First-principles data

formula	symmetry	system	theory	remark	result
one Mn atom on substrate-free monolayer 1H-MoTe₂ with one vacant Mo site	-	-	HSE06+rVV10 on r2SCAN+rVV10 geometries	the same calculation in r2SCAN+rVV10 missed its lab check	E_sheet + E_free atom − E_sheet+atom at the most stable site 5.72 eV; ETS (through-sheet penetration, free atom = 0) -1.41 eV; energy at the global minimum site vs. adatom on the pristine sheet -5.01 eV; relative energy of the pass-through transition state (zero: adatom on pristine sheet) -0.70 eV
lone gold atom on a free-standing one-layer 1H-WS₂ membrane with one missing S atom in the top face	-	-	RPBE on r2SCAN+rVV10 geometries	the same calculation in r2SCAN+rVV10 missed its lab check	E_sheet + E_free atom − E_sheet+atom at the most stable site 1.58 eV; ETS (through-sheet penetration, free atom = 0) 5.27 eV; energy at the global minimum site vs. adatom on the pristine sheet -1.33 eV; relative energy of the pass-through transition state (zero: adatom on pristine sheet) 5.53 eV
copper	Fm3̄m	Ta_Cu + B_i defect complex, cell with 108 lattice sites, defect–defect distance 4.14 Å, 1 bridging host atom, B 6-fold coordinated to Cu	RPBE on rescaled r2SCAN geometries	not checked against measurements; the lone B has another site of nearly the same energy	binding energy (positive for attraction) 0.008 eV
one K atom on free-standing pristine monolayer 1H-MoSe2	-	-	HSE06+rVV10 on r2SCAN+rVV10 geometries	the same calculation in r2SCAN+rVV10 missed its lab check	E_sheet + E_free atom − E_sheet+atom at the most stable site 1.58 eV; ETS (through-sheet penetration, free atom = 0) 6.03 eV
Al	Fm-3m	Mo-O pair (Mo on Al's site and interstitial O), 108-site supercell, 3.44 Å apart, sharing 2 host neighbours, O beside 4 Al	r²SCAN	not checked against measurements; may not be converged with the k-mesh	binding energy (positive for attraction) 0.001 eV
Mo single atom + V_S(top) + V_S(bottom), same column, in free-standing 1H-MoS₂ monolayer	-	-	rev-vdW-DF2 on r2SCAN+rVV10 geometries	the same calculation in r2SCAN+rVV10 missed its lab check	E_sheet + E_free atom − E_sheet+atom at the most stable site 4.19 eV; ETS (through-sheet penetration, free atom = 0) -1.72 eV; energy at the global minimum site vs. adatom on the pristine sheet -2.48 eV; relative energy of the pass-through transition state (zero: adatom on pristine sheet) -0.01 eV
single Co atom on a freestanding h-BN monolayer with a tetravacancy made by removing one nitrogen atom and its three nearest neighbours	-	-	rev-vdW-DF2 on r2SCAN+rVV10 geometries	the same calculation in r2SCAN+rVV10 missed its lab check	E_sheet + E_free atom − E_sheet+atom at the most stable site 6.50 eV; energy at the global minimum site vs. adatom on the pristine sheet -5.94 eV
one Pd atom on a free-standing graphene monolayer with a divacancy and 4 substitutional N at its rim	-	-	r2SCAN+rVV10	this method missed its lab check	E_sheet + E_free atom − E_sheet+atom at the most stable site 6.36 eV; E_f at the lowest-energy site (μ_Pd = bulk Pd) -1.92 eV; energy at the global minimum site vs. adatom on the pristine sheet -4.84 eV
copper dialuminide	I4/mcm	Mo_Al + O_i defect complex, θ phase, 96-atom host supercell	RPBE on rescaled r2SCAN geometries	not checked against measurements; the interaction reaches far, so further shells and periodic images may matter	binding energy Eb in the most energetically favorable arrangement identified (positive values indicate attraction) 0.218 eV
one Cr adatom on unsupported graphene with a four-atom hole (a C and its three first neighbours) whose 6 dangling bonds are each passivated by one H	-	-	rev-vdW-DF2 on r2SCAN+rVV10 geometries	the same calculation in r2SCAN+rVV10 missed its lab check	E_sheet + E_free atom − E_sheet+atom at the most stable site 1.57 eV; energy at the global minimum site vs. adatom on the pristine sheet -1.16 eV
single Mn atom on defective monolayer h-BN (divacancy, free-standing)	-	-	rev-vdW-DF2 on r2SCAN+rVV10 geometries	the same calculation in r2SCAN+rVV10 missed its lab check	E_sheet + E_free atom − E_sheet+atom at the most stable site 6.75 eV; ETS (through-sheet penetration, free atom = 0) -6.67 eV; energy at the global minimum site vs. adatom on the pristine sheet -6.59 eV; relative energy of the pass-through transition state (zero: adatom on pristine sheet) -6.51 eV
one Zn atom on free-standing monolayer 1T-PtS2 with two S vacancies, one in each face and as close as they can be	-	-	HSE06+rVV10 on r2SCAN+rVV10 geometries	the same calculation in r2SCAN+rVV10 missed its lab check; the empty opening is metastable	E_sheet + E_free atom − E_sheet+atom at the most stable site 1.97 eV; ETS (through-sheet penetration, free atom = 0) -1.00 eV; energy at the global minimum site vs. adatom on the pristine sheet -1.18 eV; relative energy of the pass-through transition state (zero: adatom on pristine sheet) -0.21 eV
one Re adatom on unsupported graphene with a four-atom hole (a C and its three first neighbours) whose 6 dangling bonds are each passivated by one H	-	-	HSE06+rVV10 on r2SCAN+rVV10 geometries	the same calculation in r2SCAN+rVV10 missed its lab check; a second code binds it more weakly; a lower state that displaces an atom of the sheet isn't counted	E_sheet + E_free atom − E_sheet+atom at the most stable site 1.74 eV
one Ag atom on a free-standing graphene monolayer with a divacancy and 4 substitutional N at its rim	-	-	HSE06+rVV10 on r2SCAN+rVV10 geometries	the same calculation in r2SCAN+rVV10 missed its lab check	E_sheet + E_free atom − E_sheet+atom at the most stable site 2.22 eV; ETS (through-sheet penetration, free atom = 0) -1.92 eV; energy at the global minimum site vs. adatom on the pristine sheet -2.04 eV; relative energy of the pass-through transition state (zero: adatom on pristine sheet) -1.74 eV
lone Ti atom on a substrate-free pristine hexagonal bilayer SiO₂ membrane	-	-	HSE06+rVV10 on r2SCAN+rVV10 geometries	the same calculation in r2SCAN+rVV10 missed its lab check	E_sheet + E_free atom − E_sheet+atom at the most stable site 0.15 eV; ETS (through-sheet penetration, free atom = 0) 0.43 eV
Ir	Fm-3m	Ti-O pair (Ti on Ir's site and O off-centre on a vacant Ir site), 108-site supercell, 2.81 Å apart, on lattice sites 2.72 Å apart, sharing 1 host neighbour, O beside 3 Ir	PBEsol on rescaled r2SCAN geometries	the same calculation in r2SCAN missed its lab check on indium's pairs in Cu and Ag; may include binding to the vacancy beside O; the interaction reaches far, so further shells and periodic images may matter	binding energy (positive for attraction) -0.052 eV